Computed values

Within r2SCAN meta-GGA, the (100) surface of FeIr8 (I4/mmm) (8.1 Å film) (remark: doubtful) is found to have an average nearest-neighbour interatomic distance of 2.596 Å, a vertical distance between the film's topmost and bottommost nuclei of 6.568 Å and a shortest interatomic distance d_min of 2.566 Å.
zirconium titanium tantalum nitride (Zr5TiTa2N2) (I4/mmm) was studied in r2SCAN meta-GGA, where its volume equals 17.5 Å³/atom.
Neutral antisite Si on the Ge sublattice in Sn2GeSi (I-42d) (32-atom cell, from the pure elements) was studied in r2SCAN meta-GGA, where its defect formation enthalpy ΔHf equals 0.24 eV.
The (10-10) surface plane of intermetallic V2Mo3Cr4 (P-3m1) (7.3 Å film) was studied in DFT (PBEsol), where its E_vac − EF equals 4.20 eV.